At the PBEsol level, the (100) facet of Fe3Pt4Ni2 (C2/m) (11.8 Å thick film) shows a magnetization M of 1.26 μB/atom.

According to r²SCAN, VFe2Sn3 (Cmmm) has a density of states N(E) averaged over approximately E_F ± 0.4 eV of 0.580 states/eV per atom, a spin polarisation in the vicinity of the Fermi level of 2.12 % and a maximum spin magnetic moment on a single atom of 2.600 μB.

According to HSE06, the V_{O}⁰ defect (site 1 of 2) in LiGaMn2O6 (R3) (40-atom host supercell) has a computed widest band gap in the vicinity of the Fermi level of 1.152 eV, a computed E_gap (HOMO-LUMO) of 0.000 eV, a net spin magnetisation per cell of 26 μB and a maximum spin magnetic moment on a single atom of 3.595 μB.

According to r²SCAN, the Mn_{Pt}⁰ defect (4-fold site) in Y2MnPt3Al4 (P-4m2) (30-atom host supercell) has a density of states N(E) averaged over approximately E_F ± 0.4 eV of 0.580 states/eV per atom, a spin polarisation in the vicinity of the Fermi level of -2.23 %, a net spin magnetisation per cell of 14.02 μB and a maximum spin magnetic moment on a single atom of 3.772 μB.

According to r²SCAN, the (001) surface of Ca2FeN2 (C2/m) (11.2 Å film) (remark: not the ground state) has a γ_surf of 1.21 J m-2.

According to PBEsol, the (010) facet of ZnGaNO (Pmc21) (5.6 Å thick film) has an EA of 4.38 eV.

At the r2SCAN+SOC level, the V_{Ru}⁰ defect in ZrRuPdGa (I-4m2) (32-atom supercell, referenced to the pure elements) shows a ΔE_f of 1.11 eV.

According to r2SCAN+SOC, the (110) surface of ScAgZnAl (F-43m) (4.5 Å film) has an electron work function of 4.17 eV.